Computed values

At the GGA-PBEsol level, BGa2InP4 (space group R3m, No. 160) shows a lowest q = 0 optical phonon frequency ν_opt (minus sign if imaginary) of 50.49 cm-1.
According to PET-OMat-S (machine-learned potential), SrNi2F6 (space group P-31m) has a lowest q = 0 optical phonon frequency ν_opt (minus sign if imaginary) of 106.5 cm-1.